DFT results

Within r2SCAN+rVV10, t-phase HfO₂ (P42/nmc) with 3.12% Ca (cation-site basis) and 1.56% compensating O vacancies (O-site basis) (clamped to the polar phase's (111) plane at +1% biaxial strain, in its own lowest orientation, one quasi-random Hf31CaO63 cell) (remark: the tetragonal cell is distorted, and is tetragonal only on average) is found to have a Q_Bader(Ca), mean of 1.58 e, a Q_Bader(Hf), mean of 2.73 e and a Q_Bader(O), mean of -1.37 e.